DFT results

## LaRhSi in P213, r2SCAN structure
LAK + Boltzmann transport with a constant mean free path results
remark: the same calculation in r2SCAN missed its lab check
effective carrier density derived from the magnitude of the averaged Hall coefficient at 295 K: 0.573 ×10²² cm⁻³
μ_Hall/ℓ (T = 295 K, MFP ℓ in nm): 2.87 cm² V⁻¹ s⁻¹

## antipolar o-ZrO2 (Pbca) containing 6.25% La and 6.25% Ga on a cation basis plus compensating V_O on 3.12% of the O sublattice, fully relaxed Zr28La2Ga2O62 supercell, one special quasi-random structure
r2SCAN+rVV10 results
volume/cation: 34.08 Å^3

## the first transition state in the aqueous cleavage of the Ga-P bond of Ga(OH)2(H2O)-PH2 (a cluster model of GaP) by HF, 6 further explicit waters, etchant at 1 mol/L, a path on which the metal first binds the new group; at this point: Ga-F forms
B3LYP-D4/C-PCM results
Ga–P_LG distance (LG: leaving group): 2.327 Å
imaginary frequency magnitude: 80 cm⁻¹
internuclear distance of the nascent Ga–F bond: 2.456 Å
forming bond–leaving group bond angle: 80 degrees

## Si2CN4 in Aea2, indium at the silicon position (InSi)
DD-RSH-CAM results
remark: a lower state may be missing; this method missed its lab check
(+1/0) CTL above the VBM: 0.89 eV
(+1/0) CTL below the CBM: 6.58 eV
(0/-1) CTL above the VBM: 1.66 eV
(0/-1) CTL below the CBM: 5.81 eV

## Al in Fm-3m, (110) equi-biaxial tensile straining with free Poisson relaxation perpendicular to the plane
DFT (r2SCAN) results
true stress averaged over the two in-plane directions at ε_biax = 0.8%: 1.28 GPa
true stress averaged over the two in-plane directions at ε_biax = 2%: 3.01 GPa
true stress averaged over the two in-plane directions at ε_biax = 4%: 5.57 GPa
true stress averaged over the two in-plane directions at ε_biax = 6%: 7.69 GPa
true stress averaged over the two in-plane directions at ε_biax = 8%: 9.38 GPa
true stress averaged over the two in-plane directions at ε_biax = 10%: 10.7 GPa

## InGaZnO4 in P2/m, aluminum-nitrogen pair (AlZn–NO), Ga and Zn ordered in rows, charge +1, spin 1/2, on the O site with 2 Ga and 2 Zn at a mean 2.03 Å, about Cs symmetry, nucleus: O with 2 Ga at 1.89 to 2.17 Å and 2 Zn at 1.96 to 1.99 Å, 2.81 Å from the atom with the most spin, mean of 2 alike
r2SCAN on HSE06 geometries results
remark: in a test radical the isotropic part was over 25% off the all-electron value
¹⁷O isotropic hyperfine coupling constant: -11.3 MHz
¹⁷O axial hyperfine parameter b with A∥ = a + 2b: -5.71 MHz

## SiO2 (amorphous), one CO2 molecule, most stable site in a single supercell, center 3.04 Å from the nearest unperturbed host atom, shortest guest–host distance d(O–O) = 3.04 Å, static
r2SCAN+rVV10 results
remark: a learned potential made the glass
highest harmonic eigenfrequency of the guest with the glass immobilised: 2400 cm⁻¹
harmonic vibrational frequency of the guest's 2nd highest mode with the glass atoms frozen: 1350 cm⁻¹
harmonic vibrational frequency of the guest's 3rd highest mode with the glass atoms frozen: 640 cm⁻¹
harmonic vibrational frequency of the guest's 4th highest mode with the glass atoms frozen: 640 cm⁻¹
harmonic vibrational frequency of the guest's 5th highest mode with the glass atoms frozen: 120 cm⁻¹
harmonic vibrational frequency of the guest's 6th highest mode with the glass atoms frozen: 90 cm⁻¹

## aqueous conversion of [Sn(NH3)(OH)(H2O)3]⁺ (roughly square pyramidal, singlet) to [Sn(NH3)(OH)(H2O)]⁺ (trigonal pyramidal, singlet), any H2O consumed or released counted as liquid water
ωB97M-V/SMD//B3LYP-D4 with no outer waters results
remark: not checked against measurements
ΔG⦵ at 25 °C: -11.2 kJ mol⁻¹